With PBEsol on HSE06 bands + SOC, we obtain for Sc2InN3 in P-3m1 (-3.6% biaxial strain in the (0001) plane) an isotropically averaged electron mobility μ_e at room temperature of 288.3 cm² V⁻¹ s⁻¹, a directionally averaged electron mobility in the plane of the applied strain at room temperature of 309.9 cm² V⁻¹ s⁻¹, an out-of-plane component of the electron mobility μ_n under in-plane strain (300 K) of 245.3 cm² V⁻¹ s⁻¹, a hole mobility μ_h at room temperature (averaged over directions) of 309.7 cm² V⁻¹ s⁻¹, an in-plane averaged hole mobility μ_h (strained plane, T = 300 K) of 389.1 cm² V⁻¹ s⁻¹ and a μ_h,⊥ (⊥ to strained plane, T = 300 K) of 150.9 cm² V⁻¹ s⁻¹.
Calculations on half-Heusler PtHfGe ((111)-plane biaxial strain: +0.8%) with PBEsol on HSE06 bands + SOC yield an isotropically averaged electron mobility μ_e at room temperature of 62.98 cm² V⁻¹ s⁻¹, a directionally averaged electron mobility in the plane of the applied strain at room temperature of 65.14 cm² V⁻¹ s⁻¹, an out-of-plane component of the electron mobility μ_n under in-plane strain (300 K) of 58.67 cm² V⁻¹ s⁻¹, a hole mobility μ_h at room temperature (averaged over directions) of 274.4 cm² V⁻¹ s⁻¹, an in-plane averaged hole mobility μ_h (strained plane, T = 300 K) of 178.2 cm² V⁻¹ s⁻¹ and a μ_h,⊥ (⊥ to strained plane, T = 300 K) of 466.8 cm² V⁻¹ s⁻¹.
Calculations on Al2MgGeN4 in I-4, tetragonal with PBEsol on HSE06 bands + SOC yield an isotropically averaged electron mobility μ_e at room temperature of 574.2 cm² V⁻¹ s⁻¹, a basal-plane component of the electron mobility tensor at room temperature of 622.0 cm² V⁻¹ s⁻¹, an electron mobility along the c axis at room temperature of 478.5 cm² V⁻¹ s⁻¹, a hole mobility μ_h at room temperature (averaged over directions) of 13.19 cm² V⁻¹ s⁻¹, a μ_h in the basal plane at room temperature of 15.32 cm² V⁻¹ s⁻¹ and a c-axis hole mobility at room temperature of 8.927 cm² V⁻¹ s⁻¹.
With PBEsol on HSE06 bands + SOC, we obtain for chalcopyrite magnesium silicon nitride ((001)-plane biaxial strain: +1%) an isotropically averaged electron mobility μ_e at room temperature of 255.2 cm² V⁻¹ s⁻¹, a directionally averaged electron mobility in the plane of the applied strain at room temperature of 262.9 cm² V⁻¹ s⁻¹ and an out-of-plane component of the electron mobility μ_n under in-plane strain (300 K) of 239.7 cm² V⁻¹ s⁻¹.
Calculations on AlBN2 in R3m, rhombohedral (+0.75% [1-100]/[0001] shear strain) with PBEsol on HSE06 bands + SOC yield an isotropically averaged electron mobility μ_e at room temperature of 253.9 cm² V⁻¹ s⁻¹.
With PBEsol on HSE06 bands + SOC, we obtain for LiNaKP in R3m, rhombohedral an isotropically averaged electron mobility μ_e at room temperature of 271.1 cm² V⁻¹ s⁻¹, a basal-plane component of the electron mobility tensor at room temperature of 269.4 cm² V⁻¹ s⁻¹ and an electron mobility along the c axis at room temperature of 274.6 cm² V⁻¹ s⁻¹.
With PBEsol on HSE06 bands + SOC, we obtain for Zn2SeTe in P3m1, trigonal an isotropically averaged electron mobility μ_e at room temperature of 711.3 cm² V⁻¹ s⁻¹, a basal-plane component of the electron mobility tensor at room temperature of 679.4 cm² V⁻¹ s⁻¹, an electron mobility along the c axis at room temperature of 775.3 cm² V⁻¹ s⁻¹, a hole mobility μ_h at room temperature (averaged over directions) of 150.2 cm² V⁻¹ s⁻¹, a μ_h in the basal plane at room temperature of 203.8 cm² V⁻¹ s⁻¹ and a c-axis hole mobility at room temperature of 43.16 cm² V⁻¹ s⁻¹.
With PBEsol on HSE06 bands + SOC, we obtain for Mg3NSb in Pm-3m (-0.8% biaxial strain in the (001) plane) an isotropically averaged electron mobility μ_e at room temperature of 434.9 cm² V⁻¹ s⁻¹, a directionally averaged electron mobility in the plane of the applied strain at room temperature of 456.3 cm² V⁻¹ s⁻¹, an out-of-plane component of the electron mobility μ_n under in-plane strain (300 K) of 392.1 cm² V⁻¹ s⁻¹, a hole mobility μ_h at room temperature (averaged over directions) of 241.9 cm² V⁻¹ s⁻¹, an in-plane averaged hole mobility μ_h (strained plane, T = 300 K) of 278.5 cm² V⁻¹ s⁻¹ and a μ_h,⊥ (⊥ to strained plane, T = 300 K) of 168.8 cm² V⁻¹ s⁻¹.
With PBEsol on HSE06 bands + SOC, we obtain for CdBeSe2 in P-4m2, tetragonal ((001)-plane biaxial strain: +0.5%) an isotropically averaged electron mobility μ_e at room temperature of 477.0 cm² V⁻¹ s⁻¹, a directionally averaged electron mobility in the plane of the applied strain at room temperature of 481.0 cm² V⁻¹ s⁻¹, an out-of-plane component of the electron mobility μ_n under in-plane strain (300 K) of 469.1 cm² V⁻¹ s⁻¹, a hole mobility μ_h at room temperature (averaged over directions) of 105.8 cm² V⁻¹ s⁻¹, an in-plane averaged hole mobility μ_h (strained plane, T = 300 K) of 116.7 cm² V⁻¹ s⁻¹ and a μ_h,⊥ (⊥ to strained plane, T = 300 K) of 83.94 cm² V⁻¹ s⁻¹.
Calculations on MgZnO2 in P-6m2 (at 4 GPa) with PBEsol on HSE06 bands + SOC yield an isotropically averaged electron mobility μ_e at room temperature of 247.3 cm² V⁻¹ s⁻¹, a basal-plane component of the electron mobility tensor at room temperature of 260.9 cm² V⁻¹ s⁻¹ and an electron mobility along the c axis at room temperature of 220.1 cm² V⁻¹ s⁻¹.
Calculations on CdMgSSe in Pmm2, orthorhombic with PBEsol on HSE06 bands + SOC yield an isotropically averaged electron mobility μ_e at room temperature of 296.4 cm² V⁻¹ s⁻¹ and a hole mobility μ_h at room temperature (averaged over directions) of 30.67 cm² V⁻¹ s⁻¹.
With PBEsol on HSE06 bands + SOC, we obtain for SrBa2Sb2 in P-3m1, trigonal an isotropically averaged electron mobility μ_e at room temperature of 92.47 cm² V⁻¹ s⁻¹, a basal-plane component of the electron mobility tensor at room temperature of 94.30 cm² V⁻¹ s⁻¹, an electron mobility along the c axis at room temperature of 88.81 cm² V⁻¹ s⁻¹, a hole mobility μ_h at room temperature (averaged over directions) of 80.46 cm² V⁻¹ s⁻¹, a μ_h in the basal plane at room temperature of 41.36 cm² V⁻¹ s⁻¹ and a c-axis hole mobility at room temperature of 158.7 cm² V⁻¹ s⁻¹.
With PBEsol on HSE06 bands + SOC, we obtain for GaInP2 in P3m1, trigonal (-1.5% uniaxial deformation along [1-100]) an isotropically averaged electron mobility μ_e at room temperature of 2274 cm² V⁻¹ s⁻¹, an electron mobility parallel to the applied stress at room temperature of 2441 cm² V⁻¹ s⁻¹, a mean electron mobility transverse to the applied stress at room temperature of 2191 cm² V⁻¹ s⁻¹, a hole mobility μ_h at room temperature (averaged over directions) of 260.5 cm² V⁻¹ s⁻¹, a 300 K mobility of holes in the loading direction of 522.5 cm² V⁻¹ s⁻¹ and a 300 K mobility of holes averaged over directions perpendicular to the stress of 129.6 cm² V⁻¹ s⁻¹. As measured, Ga0.5In0.5P (alloy, F-43m) has an electron mobility of 3000 cm²/(V s) (2e+15 carriers per cm³, 300 K, n-type, undoped) and a hole mobility of 40 cm²/(V s) (1e+18 carriers per cm³, 300 K, p-type, Zn-doped).
With PBEsol on HSE06 bands + SOC, we obtain for B2NP in P-4m2, tetragonal ((110)-plane biaxial strain: -3%) (remark: doubtful: the k-mesh, or the interpolation on it, may be too coarse) an isotropically averaged electron mobility μ_e at room temperature of 553.7 cm² V⁻¹ s⁻¹, a directionally averaged electron mobility in the plane of the applied strain at room temperature of 446.3 cm² V⁻¹ s⁻¹, an out-of-plane component of the electron mobility μ_n under in-plane strain (300 K) of 768.5 cm² V⁻¹ s⁻¹, a hole mobility μ_h at room temperature (averaged over directions) of 782.7 cm² V⁻¹ s⁻¹, an in-plane averaged hole mobility μ_h (strained plane, T = 300 K) of 638.7 cm² V⁻¹ s⁻¹ and a μ_h,⊥ (⊥ to strained plane, T = 300 K) of 1071 cm² V⁻¹ s⁻¹.
Calculations on tetragonal rutile stannic oxide with PBEsol on HSE06 bands + SOC yield an isotropically averaged electron mobility μ_e at room temperature of 379.6 cm² V⁻¹ s⁻¹, a basal-plane component of the electron mobility tensor at room temperature of 327.6 cm² V⁻¹ s⁻¹, an electron mobility along the c axis at room temperature of 483.5 cm² V⁻¹ s⁻¹, a directionally averaged electron mobility in the plane of the applied strain at room temperature of 405.6 cm² V⁻¹ s⁻¹ and an out-of-plane component of the electron mobility μ_n under in-plane strain (300 K) of 327.6 cm² V⁻¹ s⁻¹. Experiment gives it an electron mobility of 250 cm²/(V s) (n-type), an electron mobility of 260 cm²/(V s) (approximate) and an electron mobility of 260 cm²/(V s).
Calculations on PtSnS4 in P-3m1, trigonal (+4.5% uniaxial deformation along [1-100]) with PBEsol on HSE06 bands + SOC yield an isotropically averaged electron mobility μ_e at room temperature of 115.6 cm² V⁻¹ s⁻¹, an electron mobility parallel to the applied stress at room temperature of 155.5 cm² V⁻¹ s⁻¹, a mean electron mobility transverse to the applied stress at room temperature of 95.68 cm² V⁻¹ s⁻¹, a hole mobility μ_h at room temperature (averaged over directions) of 28.47 cm² V⁻¹ s⁻¹, a 300 K mobility of holes in the loading direction of 17.64 cm² V⁻¹ s⁻¹ and a 300 K mobility of holes averaged over directions perpendicular to the stress of 33.89 cm² V⁻¹ s⁻¹.
Calculations on Al2SrC2 in P-3m1, trigonal ((0001)-plane biaxial strain: +0.8%) with PBEsol on HSE06 bands + SOC yield an isotropically averaged electron mobility μ_e at room temperature of 184.0 cm² V⁻¹ s⁻¹, a directionally averaged electron mobility in the plane of the applied strain at room temperature of 229.3 cm² V⁻¹ s⁻¹, an out-of-plane component of the electron mobility μ_n under in-plane strain (300 K) of 93.40 cm² V⁻¹ s⁻¹, a hole mobility μ_h at room temperature (averaged over directions) of 59.71 cm² V⁻¹ s⁻¹, an in-plane averaged hole mobility μ_h (strained plane, T = 300 K) of 71.81 cm² V⁻¹ s⁻¹ and a μ_h,⊥ (⊥ to strained plane, T = 300 K) of 35.51 cm² V⁻¹ s⁻¹.
With PBEsol on HSE06 bands + SOC, we obtain for GaRbSbH in P3m1, trigonal an isotropically averaged electron mobility μ_e at room temperature of 1323 cm² V⁻¹ s⁻¹, a basal-plane component of the electron mobility tensor at room temperature of 1857 cm² V⁻¹ s⁻¹, an electron mobility along the c axis at room temperature of 255.4 cm² V⁻¹ s⁻¹, a hole mobility μ_h at room temperature (averaged over directions) of 259.5 cm² V⁻¹ s⁻¹, a μ_h in the basal plane at room temperature of 385.7 cm² V⁻¹ s⁻¹ and a c-axis hole mobility at room temperature of 6.986 cm² V⁻¹ s⁻¹.
Calculations on MgHfN2 in R-3m (at 10 GPa) with PBEsol on HSE06 bands + SOC yield an isotropically averaged electron mobility μ_e at room temperature of 336.2 cm² V⁻¹ s⁻¹, a basal-plane component of the electron mobility tensor at room temperature of 342.2 cm² V⁻¹ s⁻¹, an electron mobility along the c axis at room temperature of 324.3 cm² V⁻¹ s⁻¹, a hole mobility μ_h at room temperature (averaged over directions) of 86.58 cm² V⁻¹ s⁻¹, a μ_h in the basal plane at room temperature of 90.63 cm² V⁻¹ s⁻¹ and a c-axis hole mobility at room temperature of 78.50 cm² V⁻¹ s⁻¹.
With PBEsol on HSE06 bands + SOC, we obtain for Ga3P2As in P3m1 (-1.5% biaxial strain in the (0001) plane) an isotropically averaged electron mobility μ_e at room temperature of 238.2 cm² V⁻¹ s⁻¹, a directionally averaged electron mobility in the plane of the applied strain at room temperature of 202.0 cm² V⁻¹ s⁻¹, an out-of-plane component of the electron mobility μ_n under in-plane strain (300 K) of 310.7 cm² V⁻¹ s⁻¹, a hole mobility μ_h at room temperature (averaged over directions) of 518.6 cm² V⁻¹ s⁻¹, an in-plane averaged hole mobility μ_h (strained plane, T = 300 K) of 717.7 cm² V⁻¹ s⁻¹ and a μ_h,⊥ (⊥ to strained plane, T = 300 K) of 120.5 cm² V⁻¹ s⁻¹.
With PBEsol on HSE06 bands + SOC, we obtain for zinc silicon nitride in R3m, rhombohedral an isotropically averaged electron mobility μ_e at room temperature of 801.4 cm² V⁻¹ s⁻¹, a basal-plane component of the electron mobility tensor at room temperature of 938.3 cm² V⁻¹ s⁻¹, an electron mobility along the c axis at room temperature of 527.6 cm² V⁻¹ s⁻¹, a hole mobility μ_h at room temperature (averaged over directions) of 52.21 cm² V⁻¹ s⁻¹, a μ_h in the basal plane at room temperature of 72.35 cm² V⁻¹ s⁻¹ and a c-axis hole mobility at room temperature of 11.93 cm² V⁻¹ s⁻¹.
Calculations on chalcopyrite silver aluminum diselenide with PBEsol on HSE06 bands + SOC yield an isotropically averaged electron mobility μ_e at room temperature of 568.9 cm² V⁻¹ s⁻¹, a basal-plane component of the electron mobility tensor at room temperature of 554.4 cm² V⁻¹ s⁻¹, an electron mobility along the c axis at room temperature of 597.8 cm² V⁻¹ s⁻¹, a hole mobility μ_h at room temperature (averaged over directions) of 34.88 cm² V⁻¹ s⁻¹, a μ_h in the basal plane at room temperature of 29.57 cm² V⁻¹ s⁻¹ and a c-axis hole mobility at room temperature of 45.49 cm² V⁻¹ s⁻¹.
Calculations on CdSiN2 in I-42d with PBEsol on HSE06 bands + SOC yield an isotropically averaged electron mobility μ_e at room temperature of 231.4 cm² V⁻¹ s⁻¹, a basal-plane component of the electron mobility tensor at room temperature of 249.1 cm² V⁻¹ s⁻¹, an electron mobility along the c axis at room temperature of 196.1 cm² V⁻¹ s⁻¹, a directionally averaged electron mobility in the plane of the applied strain at room temperature of 249.1 cm² V⁻¹ s⁻¹ and an out-of-plane component of the electron mobility μ_n under in-plane strain (300 K) of 196.1 cm² V⁻¹ s⁻¹.
Calculations on ZnCdTe2 in R3m, rhombohedral with PBEsol on HSE06 bands + SOC (remark: doubtful) yield an isotropically averaged electron mobility μ_e at room temperature of 1101 cm² V⁻¹ s⁻¹, a basal-plane component of the electron mobility tensor at room temperature of 1110 cm² V⁻¹ s⁻¹, an electron mobility along the c axis at room temperature of 1084 cm² V⁻¹ s⁻¹, a hole mobility μ_h at room temperature (averaged over directions) of 140.1 cm² V⁻¹ s⁻¹, a μ_h in the basal plane at room temperature of 177.0 cm² V⁻¹ s⁻¹ and a c-axis hole mobility at room temperature of 66.42 cm² V⁻¹ s⁻¹.
Calculations on CaSe2 in I4/mcm, tetragonal with PBEsol on HSE06 bands + SOC yield an isotropically averaged electron mobility μ_e at room temperature of 38.81 cm² V⁻¹ s⁻¹, a basal-plane component of the electron mobility tensor at room temperature of 52.85 cm² V⁻¹ s⁻¹, an electron mobility along the c axis at room temperature of 10.74 cm² V⁻¹ s⁻¹, a hole mobility μ_h at room temperature (averaged over directions) of 87.58 cm² V⁻¹ s⁻¹, a μ_h in the basal plane at room temperature of 116.3 cm² V⁻¹ s⁻¹ and a c-axis hole mobility at room temperature of 30.07 cm² V⁻¹ s⁻¹.
With PBEsol on HSE06 bands + SOC, we obtain for SnSi3 in R3m, rhombohedral an isotropically averaged electron mobility μ_e at room temperature of 600.3 cm² V⁻¹ s⁻¹, a basal-plane component of the electron mobility tensor at room temperature of 640.3 cm² V⁻¹ s⁻¹, an electron mobility along the c axis at room temperature of 520.4 cm² V⁻¹ s⁻¹, a directionally averaged electron mobility in the plane of the applied strain at room temperature of 640.3 cm² V⁻¹ s⁻¹ and an out-of-plane component of the electron mobility μ_n under in-plane strain (300 K) of 520.4 cm² V⁻¹ s⁻¹.
Calculations on chalcopyrite silver aluminum disulfide with PBEsol on HSE06 bands + SOC yield an isotropically averaged electron mobility μ_e at room temperature of 327.8 cm² V⁻¹ s⁻¹, a basal-plane component of the electron mobility tensor at room temperature of 325.6 cm² V⁻¹ s⁻¹ and an electron mobility along the c axis at room temperature of 332.2 cm² V⁻¹ s⁻¹.
Calculations on zinc-blende cadmium(II) selenide with PBEsol on HSE06 bands + SOC yield an isotropically averaged electron mobility μ_e at room temperature of 753.3 cm² V⁻¹ s⁻¹, an electron mobility parallel to the applied stress at room temperature of 753.3 cm² V⁻¹ s⁻¹, a mean electron mobility transverse to the applied stress at room temperature of 753.3 cm² V⁻¹ s⁻¹, a hole mobility μ_h at room temperature (averaged over directions) of 47.38 cm² V⁻¹ s⁻¹, a 300 K mobility of holes in the loading direction of 47.38 cm² V⁻¹ s⁻¹ and a 300 K mobility of holes averaged over directions perpendicular to the stress of 47.38 cm² V⁻¹ s⁻¹. Experiment gives it an electron mobility of 500 cm²/(V s) (β, single crystal, 300 K, largest measured, nearly pure) and a hole mobility of 10 cm²/(V s) (zincblende, intrinsic).
Calculations on Y2SSe2 in Immm, orthorhombic ((100)-plane biaxial strain: +3%) with PBEsol on HSE06 bands + SOC yield an isotropically averaged electron mobility μ_e at room temperature of 43.56 cm² V⁻¹ s⁻¹, a directionally averaged electron mobility in the plane of the applied strain at room temperature of 29.55 cm² V⁻¹ s⁻¹, an out-of-plane component of the electron mobility μ_n under in-plane strain (300 K) of 71.56 cm² V⁻¹ s⁻¹, a hole mobility μ_h at room temperature (averaged over directions) of 49.06 cm² V⁻¹ s⁻¹, an in-plane averaged hole mobility μ_h (strained plane, T = 300 K) of 33.09 cm² V⁻¹ s⁻¹ and a μ_h,⊥ (⊥ to strained plane, T = 300 K) of 80.99 cm² V⁻¹ s⁻¹.
With PBEsol on HSE06 bands + SOC, we obtain for ZnMg2O3 in I4/mmm, tetragonal (+1.6% uniaxial deformation along [001]) an isotropically averaged electron mobility μ_e at room temperature of 260.0 cm² V⁻¹ s⁻¹, an electron mobility parallel to the applied stress at room temperature of 240.8 cm² V⁻¹ s⁻¹ and a mean electron mobility transverse to the applied stress at room temperature of 269.6 cm² V⁻¹ s⁻¹.
Calculations on Al3InN4 in P3m1, trigonal with PBEsol on HSE06 bands + SOC yield an isotropically averaged electron mobility μ_e at room temperature of 491.1 cm² V⁻¹ s⁻¹, a basal-plane component of the electron mobility tensor at room temperature of 504.6 cm² V⁻¹ s⁻¹, an electron mobility along the c axis at room temperature of 464.1 cm² V⁻¹ s⁻¹, a hole mobility μ_h at room temperature (averaged over directions) of 24.60 cm² V⁻¹ s⁻¹, a μ_h in the basal plane at room temperature of 36.89 cm² V⁻¹ s⁻¹ and a c-axis hole mobility at room temperature of 0.015 cm² V⁻¹ s⁻¹.
With PBEsol on HSE06 bands + SOC, we obtain for InSc3N4 in Cmmm, orthorhombic an isotropically averaged electron mobility μ_e at room temperature of 375.8 cm² V⁻¹ s⁻¹, a directionally averaged electron mobility in the plane of the applied strain at room temperature of 305.4 cm² V⁻¹ s⁻¹, an out-of-plane component of the electron mobility μ_n under in-plane strain (300 K) of 516.4 cm² V⁻¹ s⁻¹, a hole mobility μ_h at room temperature (averaged over directions) of 89.99 cm² V⁻¹ s⁻¹, an in-plane averaged hole mobility μ_h (strained plane, T = 300 K) of 95.81 cm² V⁻¹ s⁻¹ and a μ_h,⊥ (⊥ to strained plane, T = 300 K) of 78.35 cm² V⁻¹ s⁻¹.